DFT results

LMBJ gives TeO3 in Ama2 (remark: doubtful) a reciprocal of the direction-averaged inverse hole effective mass of 3.284 m_e.

DFT (r2SCAN) gives RbKLiP in No. 186 (remark: doubtful: it relaxed to a cell whose proportions differ from the given one's by over 8%) a reciprocal of the direction-averaged inverse hole effective mass of 1.083 m_e.

r2SCAN+rVV10 gives MgScAlHfO6 in R3 (on the lattice of MgAlGaHfO6) a reciprocal of the direction-averaged inverse hole effective mass of 1.216 m_e.

DFT (PBEsol) gives K2TeF2Cl4 in No. 139 (remark: doubtful) a reciprocal of the direction-averaged inverse hole effective mass of 1.526 m_e.

rVV10 gives C8H20Cl4Se2Sn in No. 14 a reciprocal of the direction-averaged inverse hole effective mass of 2.767 m_e.

GFN1-xTB (tight binding) gives B6NP5 in No. 25 (under biaxial strain of +1.5% in the (001) plane) a reciprocal of the direction-averaged inverse hole effective mass of 0.285 m_e, a strain-induced change in total energy of 5.595 meV atom⁻¹ and an avg. in-plane stress (+ = tension) of 5.379 GPa.

MVS gives BiN9 in No. 148 (remark: doubtful) a reciprocal of the direction-averaged inverse hole effective mass of 1.885 m_e.

DFT (r2SCAN) predicts that La2LuScO6 in No. 187 has a reciprocal of the direction-averaged inverse hole effective mass of 1.677 m_e.

DFT (PBEsol) predicts that NaLiNb2S4 in No. 164 has a reciprocal of the direction-averaged inverse hole effective mass of 0.610 m_e, a G_VRH of 57.64 GPa, an E_Hill of 141.5 GPa, an elastic modulus C11 of 188.6 GPa and an elastic modulus C12 of 53.26 GPa.

MS-PBEl predicts that Sc2Te2ClBr in Cm has a reciprocal of the direction-averaged inverse hole effective mass of 0.828 m_e.

rev-vdW-DF2 predicts that BN in P-6m2 (remark: doubtful) has a reciprocal of the direction-averaged inverse hole effective mass of 0.932 m_e.

TPSS predicts that C20H16 in No. 2 (under an applied pressure of 3 GPa) (remark: doubtful) has a reciprocal of the direction-averaged inverse hole effective mass of 2.474 m_e.

TASK predicts that Mg3Cd3Se2Te4 in No. 156 has a reciprocal of the direction-averaged inverse hole effective mass of 0.429 m_e.

r2SCAN+D3(BJ)+SOC predicts that C28H10F8S4 in No. 14 (remark: doubtful) has a reciprocal of the direction-averaged inverse hole effective mass of 1.946 m_e.

SG4 predicts that YLuLa2O6 in P-3m1 (remark: doubtful) has a reciprocal of the direction-averaged inverse hole effective mass of 4.395 m_e.

TASK predicts that MgAl2O4 spinel in No. 227 (under biaxial strain of -1.5% in the (110) plane) (remark: doubtful) has a reciprocal of the direction-averaged inverse hole effective mass of 1.590 m_e.